Formula  Case  Theory  Remark  Quadrupole coupling constant C_Q of ¹¹⁵In [MHz]
InGaZnO4 (amorphous, low density, 5.24 g/cm³)  In atom (bonded to 4 O at 2.03 to 2.08 Å), pristine structure from quench run 8  HSE06 on r²SCAN geometries  such values missed their lab check, which had only other elements; a learned potential made the glass  273